Simulation summary

Task: estimate the r²SCAN result for the (001) facet of CaPd5P2 (Immm) (top layer a half-occupied layer of CaPd, then 2 Pd).
Answer: tensile surface stress averaged over directions 0.6 N/m

Q: What does r²SCAN give for the (100) facet of Sc5Ge4 (Pnma) (top layer Ge, then 2 Sc and 2 Sc)?
A: The tensile surface stress averaged over directions is 1.3 N/m.